Task: estimate the DFT (LDA) result for a two-dimensional structure of ordered Hf₀.₅Ti₀.₅Se₂ (C2/m) (2 layers) (remark: doubtful).
Answer: density of states within about 0.2 eV of the Fermi level 0.181 states/eV per atom

Q: What does MS2 give for magnesium cadmium selenide (Mg₅Cd₂Se₇) (Immm) (remark: doubtful: it includes the strain energy of another functional's geometry)?
A: The formation energy is -1.09 eV/atom.

Task: estimate the PET-OMAD-S+D3(BJ) (machine-learned potential) result for Mo₃Se₅Te (Cm) (remark: without LO-TO splitting).
Answer: highest zone-center phonon 345 cm-1

Task: estimate the SevenNet-0 (machine-learned potential) result for the point defect Vac_O⁰ (site 2 of 2) in lanthanum aluminum oxide (LaAlO₃) (Imma) (40-atom cell, from the pure elements).
Answer: formation energy 7.14 eV